{"compound": "unsaturated bond on a Si atom bonded to three C atoms, close to the interface of SiO2 on 4H-SiC(1-100)", "system": "0.3 Å into the 4H-SiC from interface 1", "method": "HSE06", "remark": "one site in one model; this method missed its lab check", "isotropic 29Si hyperfine splitting constant of the atom bearing the most spin density, in the 0 charge state [MHz]": -628.9}
{"compound": "N_Si + H near the Al2O3/Si(001) interface", "system": "3.5 Å into the Si from interface 1, the upper (001) face of Si against Al2O3", "method": "HSE06", "remark": "one site in one model; this method missed its lab check", "isotropic 29Si hyperfine splitting constant of the atom bearing the most spin density, in the -1 charge state [MHz]": -255.1}
{"compound": "vacant Si site near the boundary between Si3N4 and a Si(001) substrate", "system": "3.8 Å into the Si from interface 2, at a site bonded to 4 Si", "method": "HSE06", "remark": "one site in one model; this method missed its lab check", "isotropic 29Si hyperfine splitting constant of the atom bearing the most spin density, in the +1 charge state [MHz]": -121.9}
{"compound": "interstitial H near the interface of pseudomorphic Si on Si0.75Ge0.25(001)", "system": "1.3 Å into the Si from interface 1, bonded to 2 Si at charge +1, bonded to 1 Si at charge -1", "method": "HSE06", "remark": "one site in one model; this method missed its lab check", "isotropic 29Si hyperfine splitting constant of the atom bearing the most spin density, in the 0 charge state [MHz]": -128.0}
{"compound": "threefold-coordinated Si with back bonds to one Ge, one O and one Si near the interface of HfO2/SiO2 on Si-strained Si0.75Ge0.25(001)", "system": "0.6 Å into the Si0.75Ge0.25 from interface 1, the upper (001) face of Si0.75Ge0.25 against SiO2", "method": "HSE06", "remark": "one site in one model; this method missed its lab check", "isotropic 29Si hyperfine splitting constant of the atom bearing the most spin density, in the 0 charge state [MHz]": -497.6}
{"compound": "structural model 3 of the Si(001)/SiO2 interface", "system": "Si dangling bond (backed by three Si, a model of the Pb1 centre) near the interface, 1.1 Å into the Si from interface 1", "method": "HSE06", "remark": "one site in one model; this method missed its lab check", "isotropic 29Si hyperfine splitting constant of the atom bearing the most spin density, in the 0 charge state [MHz]": -316.3}
{"compound": "a Si dangling bond (backed by two O and one Si) near the interface of SiO2 on Si0.75Ge0.25(110) strained to Si", "system": "1.4 Å into the amorphous SiO2 from interface 1", "method": "HSE06", "remark": "one site in one model; this method missed its lab check", "isotropic 29Si hyperfine splitting constant of the atom bearing the most spin density, in the 0 charge state [MHz]": -709.2}
{"compound": "a Ga dangling bond (backed by two As and one O) with Si in place of the Ga near the interface of Al2O3 on cation-terminated In0.5Ga0.5As(001)", "system": "0.4 Å into the In0.5Ga0.5As from interface 1, the upper cation-terminated (001) face of In0.5Ga0.5As against Al2O3", "method": "HSE06", "remark": "one site in one model; this method missed its lab check", "isotropic 29Si hyperfine splitting constant of the atom bearing the most spin density, in the -1 charge state [MHz]": -117.0}